With r²SCAN+rVV10 with HSE06 band edges, we obtain for interstitial Au in rhombohedral dibismuth tritelluride (space group R3̄m) (optimal growth conditions for doping, Au at 0 eV on a chemical-potential scale where the pure element is 0) (remark: a lower state may be missing; not checked against measurements) an E_f(q = +1, EF = E_VBM) of 0.38 eV, an E_f(q = -1, EF = E_VBM) of 2.01 eV and a ΔHf (EF = E_VBM + Eg/2) of 0.80 eV. With HSE06 hybrid DFT, we obtain for Au on Ga's site in zinc-blende GaP (space group F-43m) (charge -1, spin 1/2, about Cs symmetry, nucleus: P with 4 Ga at 2.35 to 2.37 Å, 3.84 Å from the atom with the most spin) (remark: the isotropic part lacks core polarization) a smallest-magnitude principal value of the ³¹P hyperfine tensor of 14.4 MHz, an intermediate-magnitude principal value of the ³¹P hyperfine tensor of 14.7 MHz and a largest-magnitude principal value of the ³¹P hyperfine tensor of 36.6 MHz. Calculations on HF-induced splitting of TaO(OH)₂-OTaO(OH)₂ (Ta₂O₅ model cluster) at its Ta–O bond under aqueous conditions (microsolvated by 2 extra waters, 1 mol/L etchant, metal binds the entering ligand first) with LC-ωPBE-D3(BJ)/SMD//B3LYP-D4 (remark: this method missed its lab check; the change with temperature is unreliable; the vibrations don't confirm a saddle; the metal has fewer neighbors than in many solids, so may react far more easily than its film; the metal may hold too few waters; ωB97M-V's barriers on metals are below measured ones; forms with a further bridge, which can be much lower, were left out) yield a log10 of the pseudo-first-order Eyring rate constant per bond in s⁻¹ at 80 °C and 1 mol/L etchant of 2.8. Calculations on the elementary step SiH₄* → SiH₃* + H* on the Si termination of CoSi₂(111) at 5.4 nm⁻² Co precoverage (1.12 nm² surface supercell) with r²SCAN+rVV10//rev-vdW-DF2 (remark: the same calculation in rev-vdW-DF2 missed its lab check on clean surfaces' barriers; may include the slab's own magnetism; no saddle was found on the path; the top lies below the separated reactants or products) yield a maximum energy along the proposed path relative to the separately adsorbed products of 1.23 eV and a maximum energy along the proposed reaction path, relative to the gas-phase reactant of -1.74 eV. Calculations on the band of the rock of CH3 bonded to N (the highest in wavenumber of 3 such; one mode per cell) at the reacting site after the step SiMe3* → SiMe2* + Me* (earlier: SiMe3(NMe2) dissociates at its bond to NMe2) on bare Ru(0001) (1.0 nm² cell) with DFT (PBEsol) (remark: not checked against measurements; the product may have lower forms) yield a surface-normal component of the infrared intensity per cell of 2.3 km/mol. With DFT (PBEsol), we obtain for the band of the Si-O stretch of O bonded to Hf and Si (mixed with the Hf-O stretch of O bonded to Hf and Si; one mode per cell) at the reacting site before the step O-HfBr3* + H → O-HfBr2* + HBr (earlier: HfBr4 binds at O-H and loses Br as HBr) on low-cristobalite SiO₂(101) (single-silanol coverage: 4.9 nm⁻²) (1.6 nm² supercell) (remark: such values missed their lab check in r2SCAN+rVV10) a harmonic vibrational frequency of 1004 cm-1. Calculations on a surface Al atom (bonded to 3 N, and to I of the adsorbate; level with the adsorbate-free surface's top heavy atom) beside reacted SiH2I2 (split into H2ISi (on Al and N) and I (on Al)) on bare AlN (101̄0) substrate (adsorption density 1.08 nm⁻²) with r²SCAN on r²SCAN+rVV10 geometries (remark: other products may be lower) yield a Q_Bader of Al (ground state) of 2.37 e and a Bader charge on Al in the core-hole state, including the charge of the hole of 2.39 e. With DFT (PBEsol), we obtain for the band of the Si-H stretch of SiH bonded to three Si (2 modes per cell) beside the reacting site before the step Si2H6(g) → SiH3* + SiH3* (at two bonded surface atoms (bare Ge and bare Ge)) on otherwise H-covered Si(110) (1.3 nm² cell) (remark: not checked against measurements; rough, from few k-points) an in-plane infrared intensity Ix + Iy per cell of 160 km/mol. Calculations on the removal of one surface atom as GeCl4(g) on Ge(110), with one H on each top Ge atom, after replacing 4.4 H per nm² by Cl (1.36 nm² cell) with r²SCAN+rVV10 (remark: not checked against measurements; an upper bound) yield an E_removal (easiest site found, any ligands from the surface) of 5.49 eV. Calculations on the reaction N-H* + MnCp2 → N-Mn(C5H5)* + CpH (first ligand exchange) on β-Si₃N₄(0001) terminated with 6.0 NH₂ and 6.0 NH groups per nm² (surface cell area 1.50 nm²) with r²SCAN+rVV10 (remark: not checked against measurements; a bond of the adsorbed molecule has already changed) yield a binding energy before reaction (negative if bound) of -0.86 eV. Calculations on the reaction Mo((CH3)3CN)2(N(CH3)2)2* → Mo((CH3)3CN)2(N(CH3)2)* + N(CH3)2* on Si-terminated Mo3Si(110) with rev-vdW-DF2 (remark: the barrier may be far too high, as the path may not begin at the reactant's lowest pose) yield a zero-point energy correction to the forward activation energy of 0.00 eV. Calculations on the removal of one surface atom as Rh(g) on initially bare Rh(111), after adsorbing 5.4 Br per nm² (0.75 nm² cell) with RPBE//r²SCAN+rVV10 (remark: not checked against measurements; an upper bound; r2SCAN+rVV10's magnetism here may be an artefact) yield an E_removal (easiest site found, any ligands from the surface) of 5.57 eV. Calculations on an ordered monolayer of the phosphonic acid C12H27O3P (R-PO(OH)2 → RPO3H* + ½ H2, R = dodecyl) on uncoated RuAl(110) substrate (3.19 molecules/nm², 2 per cell) with r²SCAN+rVV10 on rev-vdW-DF2 geometries (remark: this kind of calculation missed its lab check; r2SCAN+rVV10's magnetism here may be an artefact; such changes were mostly too negative) yield a ΔΦ of -1.41 eV. With r2SCAN meta-GGA, we obtain for tantalum(III) nitride (space group P6̄m2) (WC-type crystal, [0001] shear loading on (112̄0), cell otherwise free to relax) a true shear stress at a shear strain of 1.4% of 3.51 GPa, a true shear stress at a shear strain of 3.5% of 8.70 GPa, a true shear stress at a shear strain of 7% of 16.9 GPa, a true shear stress at a shear strain of 10.5% of 24.1 GPa and a true shear stress at a shear strain of 14% of 30.0 GPa. Calculations on a surface O atom (bonded to 3 Hf, and to Hf of the adsorbate; 1.3 Å below the adsorbate-free surface's top heavy atom) beside the adsorbed product of the step Hf(NMe2)3* → Hf(NMe2)2* + NMe2* (earlier: Hf(NMe2)4 dissociates at its bond to NMe2) on pristine monoclinic HfO₂(1̄11) (adsorption density 0.76 nm⁻²) with HSE06 ΔSCF on r²SCAN+rVV10 geometries (remark: its lab check passed, but had no case like this; the product may have lower forms) yield a BE(O 1s) relative to E_vac of the surface prior to adsorption (single-line experimental calibration) of 535.14 eV and an O 1s binding energy shift relative to the substrate peak of -0.34 eV. With PBE0-D3(BJ)/SMD//B3LYP-D4, we obtain for the aqueous cleavage of the Ti-N bond of Ti(OOH)(OH)2-NHTi(OH)3 (a cluster model of titanium nitride in peroxide) by acid hydrolysis with H3O⁺ (hydrolytic pathway, 1 M etchant, 3 added explicit waters) (remark: this method missed its lab check; the metal has fewer neighbors than in many solids, so may react far more easily than its film; the metal may hold too few waters; ωB97M-V's barriers on metals are below measured ones; forms with a further bridge, which can be much lower, were left out) an activation free energy at 25 °C (largest rise from the reactants or any earlier minimum) of 21.7 kJ mol⁻¹ and a log10 of the pseudo-first-order Eyring rate constant per bond in s⁻¹ at 25 °C and 1 mol/L etchant of 9.0. With LAK on r²SCAN geometries, we obtain for an O atom (bonded to 4 In; 3.44 Å from the defect) at an O vacancy (charge +2; the missing O was bonded to 2 In and 1 Ga; nearest metals In at 2.2 Å, In at 2.3 Å, Ga at 2.8 Å, Ga at 3.3 Å and Ga at 3.5 Å) in amorphous In-Ga oxide (In:Ga = 1:2) (remark: such values missed their lab check; a learned potential made the glass; includes a lasting rearrangement of the glass) a ¹⁷O C_Q of 4.55 MHz. Calculations on the reactant complex of the gas-phase abstraction Ti(CH3CH(CH3)O)4 + CH3 → Ti(CH3CH(CH3)O)3(CH3C(CH3)O) + CH4 (doublet) with PBE0-D3(BJ)//ωB97X-D3(BJ) (remark: not checked against measurements) yield an enthalpy at 298 K with respect to the infinitely separated reactants of -7.2 kJ mol⁻¹. With r2SCAN meta-GGA, we obtain for P replacing N next to interstitial Be in hexagonal gallium mononitride (charge +2, Cs symmetry, local vibrational mode: the highest of 6) a fraction of the mode's kinetic energy localized on the defect's Be atom of 0.55, a fraction of the mode's kinetic energy on an N atom 1.70 Å from the defect's Be (largest fraction among 3 such atoms) of 0.09, a fractional contribution to the mode's kinetic energy from the 2nd largest contributor of 3 nitrogen atoms 1.70 Å from the defect's beryllium of 0.07, a KE(N)/KE(mode) for N at 1.70 Å from defect Be (3rd highest ratio of 3 such atoms) of 0.02 and an angle of the mode eigenvector to the crystallographic c axis at the defect's beryllium atom of 83 degrees. With harmonic transition-state theory on optB88-vdW//rev-vdW-DF2, we obtain for the reaction SiH2I2* → SiHI2* + H* on Si-terminated MnP-type RhSi(011) (axes b < a < c) precovered with 4.4 CH2CHCH2 per nm² (1.58 nm² surface supercell) (remark: the same calculation in rev-vdW-DF2 missed its lab check on clean surfaces' barriers; the layer rearranges into a higher form than its reference, and a lower one may exist; the barrier may be too low, as DFT didn't follow the whole path) a common logarithm of the rate constant of the back reaction in s⁻¹ per site, at 300 °C and unit coverages of -2.2. Calculations on an O atom (bonded to 1 In, 1 Ga and 1 Zn; 3.08 Å from the defect) at an O vacancy (charge +2; the missing O was bonded to 2 In and 1 Ga; nearest metals Ga at 2.3 Å, In at 2.5 Å, Zn at 2.6 Å, In at 2.9 Å and Zn at 3.2 Å) in a-InGaZnO₄ (cooling rate 3 K/ps) with r2SCAN meta-GGA (remark: not checked against measurements; a learned potential made the glass; includes a lasting rearrangement of the glass; without the cell's charged background, about 0.2 eV higher per unit of positive charge; with the core hole its sign may differ) yield an O 1s binding energy shift in the initial-state approximation, relative to the O mean in the pristine film of -0.04 eV and an initial-state O 1s core-level shift (CLS) from the same atom's binding energy in the pristine structure of -0.31 eV. Calculations on Mg replacing Si next to P replacing Si in 4H-carborundum (4H polytype, -1 charge state, C1 symmetry) with PBEsol at r²SCAN's lattice yield a minimum P-C bond distance at the defect site of 1.738 angstrom. With LAK on r²SCAN geometries, we obtain for an O atom (bonded to 3 Ga; 3.47 Å from the defect) at an O vacancy (charge +2; the missing O was bonded to 1 Ga and 2 Zn; nearest metals Zn at 1.7 Å, Ga at 2.6 Å, Zn at 3.1 Å, Zn at 3.2 Å and Ga at 3.3 Å) in amorphous Ga-Zn oxide (Ga:Zn = 1:2) (remark: such values missed their lab check; a learned potential made the glass) a ¹⁷O C_Q of 5.41 MHz. Calculations on the reaction Si-O + HCl → Si-Cl + H-O of one molecule with one Si-O bond in amorphous-phase Al₂SiO₅ (one 1.6 Å Si–O bond chosen for a low transition state, attacked Si bonded to 4 O, leaving O bonded to 1 Si and 1 Al at 115° to the bond, in the product) with r²SCAN+rVV10 (remark: a learned potential made the glass; other bonds change too; the molecule falls apart with no barrier; the attacked bond doesn't fully break) yield a distance between the attacked Si and the leaving O of 1.74 angstrom, a distance of the molecule's chlorine atom from the attacked silicon atom of 2.22 angstrom, a distance between the Cl of the molecule and the transferred H of 2.34 angstrom and a distance d(O–H) between the leaving and transferred atoms of 0.97 angstrom. Calculations on sp²-bonded a-BN with one extra Rh atom (0 charge state, average over supercells) with HSE06 on r²SCAN geometries (remark: not checked against measurements; the glass is a bond-switching model; the guest binds to a flaw of the glass in some cells; may be too low, as a lower state was found) yield a barrier to diffuse 10 Å from its lowest-energy site of 1.82 eV. With PBEsol ΔSCF on HSE06 geometries, we obtain for an Al atom (bonded to 3 O at 1.71 to 1.78 Å and 1 N at 1.89 Å; bonded to the added N; 0.5 Å into the amorphous Al2O3 from the interface) at an O vacancy with added N (charge +1; 0.1 Å into the amorphous In3GaZn2O8 from the interface) in a stack of amorphous Al2O3 on amorphous In3GaZn2O8 (remark: atoms' shifts narrowly missed their lab check; one small model of the interface; the frozen core made Al's shifts 12% off in test molecules) a core-level shift (CLS) of Al 2p from its mean binding energy inside the pristine (defect-free) amorphous Al₂O₃ of 0.27 eV, an initial-state contribution to the Al 2p core-level shift relative to the mean line position inside defect-free amorphous Al₂O₃ of 0.46 eV and a ΔBE(Al 2p), final-state component, w.r.t. avg. BE inside defect-free a-Al₂O₃ of -0.19 eV. Calculations on an In atom (bonded to 5 O at 2.09 to 2.25 Å) in amorphous indium zinc oxide with an atomic In:Zn ratio of 2:1 (defect-free, melt-quenched sample 8) with r2SCAN meta-GGA (remark: such values missed their lab check, which had only other elements; a learned potential made the glass; the sign means little, as η is near 1) yield an indium-115 quadrupolar coupling C_Q of -219 MHz and an electric field gradient asymmetry parameter of 0.96. With PBEsol ΔSCF on r²SCAN+rVV10 geometries, we obtain for a C atom (bonded to 2 H, O and C; one of 4 alike) of intact adsorbed Hf(OEt)4 on amorphous Al2O3 with 7.2 OH per nm² (coverage 0.45 per nm²) (remark: its lab check passed, but had no case like this; one small patch, and a learned potential made the glass; the surface is metastable, as it has a lower form; a bond of the surface opens) a BE(C 1s) relative to E_vac of the surface prior to adsorption (single-line experimental calibration) of 290.84 eV. Calculations on one impact of a neutral 5 eV Cl atom on single free-standing layer of hexagonal BN (normal incidence on a 0 K slab, aimed 0.1 Å off the highest B, the path missing an B at the top by 0.10 Å and an N at the top by 1.38 Å, z measured downward from the host's highest atom, negative above it) with r²SCAN molecular dynamics (remark: one trajectory, not a mean) yield a projectile depth at 118.5 fs of -2.42 angstrom. Calculations on Al-O bond breaking by HF(aq) plus H₃O⁺(aq) in Al₂O₃ modeled as an AlF₂(H₂O)-OAl(OH)₂(H₂O) cluster (pathway with the new ligand coordinating to the metal first, 3 additional explicit waters, preformed etchant complex at 1 mol/L) with ωB97M-V/C-PCM//B3LYP-D4 (remark: this method missed its lab check; the change with temperature is unreliable; the metal has fewer neighbors than in many solids, so may react far more easily than its film; the metal may hold too few waters; ωB97M-V's barriers on metals are below measured ones; forms with a further bridge, which can be much lower, were left out) yield a log10 of the Eyring rate constant per bond (s⁻¹) at 80 °C and 1 M preassociated etchant of 6.3. With optB86b-vdW on r²SCAN geometries, we obtain for Zr replacing Nb in niobium disilicide (space group P6₂22) (remark: not checked against measurements) a dissolution energy of Zr with elemental bulk Zr and Nb as reference states of 0.02 eV. With transition-state theory on HSE06//r²SCAN+rVV10 with r²SCAN+rVV10's prefactor, we obtain for a single Pd adatom on bare monoclinic ZrO2(-111) (remark: the same calculation in r2SCAN+rVV10 missed its lab check on barriers) a hopping rate per path in the easiest direction at 25 °C of 820000 s⁻¹, a hopping rate per path in the easiest direction at 100 °C of 1.8e+07 s⁻¹, a hopping rate per path in the easiest direction at 250 °C of 5.8e+08 s⁻¹ and a hopping rate per path in the easiest direction at 400 °C of 4.1e+09 s⁻¹.